First-principles data

Cu2ZnSnS4 (I-42m) / GGA-PBEsol / energy relative to the I$\bar{4}$ phase: 2.56 meV/atom